Computed values

pyrite-type SiP2 (Pa-3) was studied in LAK, where its formation energy per atom equals 0.0 eV atom⁻¹.
Within revTPSS, CsCl-type LaAg (Pm-3m) is found to have a formation energy per atom of -0.2 eV atom⁻¹.
double perovskite AgTlCs2Br6 was studied in DFT-HSE06, where its formation energy per atom equals -1.1 eV atom⁻¹.
Within RPA, B4C (No. 8) (on the r2SCAN structure) is found to have a formation energy per atom of -0.1 eV atom⁻¹. As measured, B4C (R-3m) has a formation enthalpy of -71.1 kJ/mol (298.15 K).
Within MACE-MPA-0 (a learned potential that was trained on PBE), at its own relaxed structure and not DFT's, antifluorite Li2S (No. 225) is found to have a formation energy per atom of -1.3 eV atom⁻¹. Experimentally, it has a formation enthalpy of -1.543 eV/atom (298 K).
Within DFT (LDA), lead bismuth sulfide (PbBi2S4) (No. 62) is found to have a formation energy per atom of -0.5 eV atom⁻¹.
Within vdW-DF3-opt2, rutile CrO2 is found to have a formation energy per atom of -2.1 eV atom⁻¹. Measurements on it find a formation enthalpy of -582 kJ/mol (298 K).
beta-SrCN2 was studied in r2SCAN+rVV10, where its formation energy per atom equals -1.0 eV atom⁻¹. Experimentally, SrCN2 (phase not stated) has a formation enthalpy of -72.5 kcal/mol (298 K).